Calculated properties

HSE gives LiYC (space group P-6m2) a volume of 13 Å³ per atom.